## Lu2Ni2In, (100) film, thickness ~7 Å, Sc replacing the outermost Lu atoms
GGA-PBEsol results
work function: 3.33 eV

## rhombohedral Ba4Au3(0001) surface (R-3m), 9.1 Å slab
HSE results
calculated band gap: 0.00 eV

## hexagonal TiCoSn(11-20) surface (P63/mmc), 8.8 Å slab
r2SCAN+rVV10 results
surface energy: 1.86 J/m2

## alpha-tin(II) sulfide (Pnma), rhodium-on-tin substitution, 1/16 substitution
HSE results
lattice constant a: 10.92 Å
lattice constant b: 3.887 Å
lattice constant c: 4.664 Å
mean distance from the doped site to its 3 nearest neighbours: 2.414 Å
change in volume per atom: -2.281 %